First-principles data

Ga2B3N3P2 (No. 8)
functional: GLLB-SC
orientationally averaged effective hole mass (harmonic average): 0.392 m_0

HfGeO4 (Pmmn)
functional: DFT-LDA
remark: doubtful
orientationally averaged effective hole mass (harmonic average): 3.312 m_0

zincblende GaAs (No. 216)
functional: PBE+D3
orientationally averaged effective hole mass (harmonic average): 0.051 m_0
experimental value: hole mass 0.47 m_e

Pb2NiWO6 (Fm-3m), +2% uniaxial strain along [001], other dimensions held
functional: DFT (r2SCAN)
remark: doubtful
orientationally averaged effective hole mass (harmonic average): 0.711 m_0